We ran RPBE//rev-vdW-DF2 on HCHO* → HCO* + H* on Mo(110) already carrying 8.9 × 10¹⁴ Cl adatoms/cm² (1.12 nm² surface supercell) (remark: the layer rearranges into a higher form than its reference, and a lower one may exist; any barrier to entering the layer is left out) and found that its Ea,app (from the gas-phase reactant) is 1.28 eV.

When the dissociation of adsorbed CH3OH into adsorbed CH3O and H on CH2CHCH2-precovered Rh(211) (2.8 CH2CHCH2 per nm²) (1.07 nm² surface supercell) is calculated with rev-vdW-DF2 (remark: this method missed its lab check on clean surfaces' barriers; any barrier to entering the layer is left out), the Ea,app (from the gas-phase reactant) is 0.08 eV.

When AlI3* → AlI2* + I* on Cl-precovered Al/Ir-terminated IrAl(110) (7.8 Cl/nm²) (1.02 nm² surface supercell) is calculated with rev-vdW-DF2 (remark: this method missed its lab check on clean surfaces' barriers; the barrier may be too high, as the path starts above the reactants' lowest state; any barrier to entering the layer is left out; the saddle is mainly another motion than the bond's breaking), the Ea,app (from the gas-phase reactant) is -0.25 eV.

We ran optB88-vdW//rev-vdW-DF2 on the elementary step MoBr4* → MoBr3* + Br* on tetragonal MoSi2(112) (Si termination) with N(CH3)2 pre-adsorbed at 4.0 per nm² (1.24 nm² surface supercell) (remark: the same calculation in rev-vdW-DF2 missed its lab check on clean surfaces' barriers; the surface itself rearranges; the layer rearranges into a higher form than its reference, and a lower one may exist; the path may rise further; only an estimate, as no saddle converged) and found that its Ea,app (from the gas-phase reactant) is 0.46 eV.

When CH3OH(a) → CH3(a) + OH(a) on chlorine-precovered iridium (111) at 7.8 Cl nm⁻² (1.03 nm² surface supercell) is calculated with RPBE//rev-vdW-DF2 (remark: the search may have missed a lower arrangement of the layer; a lower path, on which other bonds change too, may exist), the Ea,app (from the gas-phase reactant) is 3.23 eV and the ΔEa,app (covered − clean), with gas-phase reference states is 0.99 eV.

We ran r²SCAN+rVV10//rev-vdW-DF2 on the dissociation of adsorbed HCOOH into adsorbed CHOH and O on CO-precovered Ru(10-15) (8.9 CO per nm²) (1.35 nm² surface supercell) (remark: the same calculation in rev-vdW-DF2 missed its lab check on clean surfaces' barriers; the barrier may be too high, as the path starts above the reactants' lowest state; the layer rearranges into a higher form than its reference, and a lower one may exist; the search may have missed a lower arrangement of the layer) and found that its Ea,app (from the gas-phase reactant) is 0.01 eV and its ΔEa,app (covered − clean), with gas-phase reference states is 0.74 eV.

When the elementary step H2* → 2 H* on the Co/Si-terminated (100) surface of CoSi bearing 8.5 preadsorbed Cl per nm² (1.17 nm² surface supercell) is calculated with optB88-vdW//rev-vdW-DF2 (remark: the same calculation in rev-vdW-DF2 missed its lab check on clean surfaces' barriers; the surface itself rearranges; any barrier to entering the layer is left out), the Ea,app (from the gas-phase reactant) is 0.28 eV.

When SiBrI3* → SiI3* + Br* on Si-terminated HfSi(210) (b < c < a) is calculated with RPBE//rev-vdW-DF2 (remark: it probably has a faster way to split; a reactant or product has no intact minimum), the Ea,app (from the gas-phase reactant) is -1.22 eV.

When the reaction Al(CH3)2Cl* → Al(CH3)2* + Cl* on Al-terminated γ-TiAl(110) precovered with 6.6 I per nm² (1.37 nm² surface supercell) is calculated with optB88-vdW//rev-vdW-DF2 (remark: the same calculation in rev-vdW-DF2 missed its lab check on clean surfaces' barriers; the surface itself rearranges; the layer rearranges into a higher form than its reference, and a lower one may exist; may include a further rebuilding of the surface; any barrier to entering the layer is left out), the Ea,app (from the gas-phase reactant) is -0.29 eV.

When the reaction Ni(dmap)2* → Ni(CH3N(CH3)CH2C(CH3)O)(dmap)* + H* on Ni/Si-terminated NiSi(111) precovered with 5.2 Cl per nm² (1.54 nm² cell, dmap: 1-dimethylamino-2-propoxide) is calculated with RPBE//rev-vdW-DF2 (remark: the layer rearranges into a higher form than its reference, and a lower one may exist; the search may have missed a lower arrangement of the layer), the Ea,app (from the gas-phase reactant) is 1.85 eV.

When the elementary reaction Ti(CH3)Cl3* → Ti(CH3)Cl2* + Cl* on the Si-terminated (111) surface of C54-phase TiSi2 at a preadsorbed I coverage of 5.9 nm⁻² (1.36 nm² surface supercell) is calculated with r²SCAN+rVV10//rev-vdW-DF2 (remark: the same calculation in rev-vdW-DF2 missed its lab check on clean surfaces' barriers; the layer has a lower arrangement that the search missed; any barrier to entering the layer is left out), the Ea,app (from the gas-phase reactant) is -0.10 eV.

We ran RPBE//rev-vdW-DF2 on MoO2Br2* ⟶ MoO2Br* + Br* on a 7.4 nm⁻² Br-precovered, Si-terminated Mo3Si(110) surface (1.35 nm² surface supercell) (remark: only an estimate, as no saddle converged) and found that its Ea,app (from the gas-phase reactant) is 3.86 eV.

We ran r²SCAN+rVV10//rev-vdW-DF2 on the reaction N2* → 2 N* on Si-terminated NbSi2(10-12) precovered with 5.9 N per nm² (1.53 nm² surface supercell) (remark: the same calculation in rev-vdW-DF2 missed its lab check on clean surfaces' barriers; the surface itself rearranges; counts from the reactant's rearranged layer) and found that its Ea,app (from the gas-phase reactant) is 0.52 eV and its ΔEa,app (covered − clean), with gas-phase reference states is 0.29 eV.

We ran optB88-vdW//rev-vdW-DF2 on N(CH3)2 elimination from Al(N(CH3)2)3* to Al(N(CH3)2)2* + N(CH3)2* on Al-terminated RuAl(100) with an Cl precoverage of 5.0 per nm² (1.61 nm² surface supercell) (remark: the same calculation in rev-vdW-DF2 missed its lab check on clean surfaces' barriers; the layer rearranges into a higher form than its reference, and a lower one may exist; any barrier to entering the layer is left out) and found that its Ea,app (from the gas-phase reactant) is -2.13 eV.

When the dissociation of adsorbed SiH2I2 into adsorbed SiHI2 and adsorbed H on the Si-terminated (011) surface of PtSi (b < a < c setting) precovered with 10.1 F per nm² (1.58 nm² surface supercell) is calculated with r²SCAN+rVV10//rev-vdW-DF2 (remark: the same calculation in rev-vdW-DF2 missed its lab check on clean surfaces' barriers; the layer has a lower arrangement that the search missed; the surface itself rearranges; counts from the reactant's rearranged layer; the top may be too high, as its layer is in a higher form than the reactant's; may include a further rebuilding of the surface; any barrier to entering the layer is left out), the Ea,app (from the gas-phase reactant) is -0.25 eV.

When the dissociation of adsorbed SiH2I2 into adsorbed SiHI2 and adsorbed H on the Si-terminated (011) surface of IrSi (b < a < c setting) precovered with 5.1 F per nm² (1.57 nm² surface supercell) is calculated with optB88-vdW//rev-vdW-DF2 (remark: the same calculation in rev-vdW-DF2 missed its lab check on clean surfaces' barriers; any barrier to entering the layer is left out; the saddle is mainly another motion than the bond's breaking), the Ea,app (from the gas-phase reactant) is -0.87 eV.

We ran optB88-vdW//rev-vdW-DF2 on the reaction Cu(Me-amd)* → Cu(CH3NC(CH3)NCH2)* + H* on Al-terminated θ-CuAl2(001) precovered with 16.4 H per nm² (1.46 nm² cell, Me-amd: N,N'-dimethylacetamidinate) (remark: the same calculation in rev-vdW-DF2 missed its lab check on clean surfaces' barriers; the barrier may be too high, as the path starts above the reactants' lowest state; the surface itself rearranges; the layer rearranges into a higher form than its reference, and a lower one may exist; the search may have missed a lower arrangement of the layer; may include a further rebuilding of the surface) and found that its Ea,app (from the gas-phase reactant) is -3.16 eV and its ΔEa,app (covered − clean), with gas-phase reference states is 0.69 eV.

We ran rev-vdW-DF2 on the reaction H2* → 2 H* on Si-terminated MnP-type RhSi(011) (axes b < a < c) precovered with 15.2 H per nm² (1.58 nm² surface supercell) (remark: this method missed its lab check on clean surfaces' barriers; any barrier to entering the layer is left out) and found that its Ea,app (from the gas-phase reactant) is 0.26 eV.

We ran RPBE//rev-vdW-DF2 on the reaction Ni(acac)2* → Ni(acac)* + acac* on Al/Ni-terminated NiAl(110) precovered with 4.9 C2H5 per nm² (1.64 nm² cell, acac: acetylacetonate) (remark: the layer rearranges into a higher form than its reference, and a lower one may exist; getting through the layer probably has a higher barrier; DFT didn't follow the whole path) and found that its Ea,app (from the gas-phase reactant) is 2.91 eV.